Computed values

Formula  Symmetry  Case  Method  Remark  ²⁹Si isotropic hf coupling (A<sub>xx</sub> + A<sub>yy</sub> + A<sub>zz</sub>)/3 [MHz]  Anisotropic part b of the silicon-29 hyperfine interaction (where A∥ = a + 2b) [MHz]
4H-SiC  P6<sub>3</sub>mc, #186  Mo dopant on a Si site, 4H polytype, charge -1, spin 3/2, on the quasi-cubic site of Si, about Cs symmetry, nucleus: Si with 4 C at 1.85 to 1.91 Å, 3.16 Å from the atom with the most spin, mean of 2 alike  PBEsol on HSE06 geometries  the isotropic part lacks core polarization  -16.7  -0.75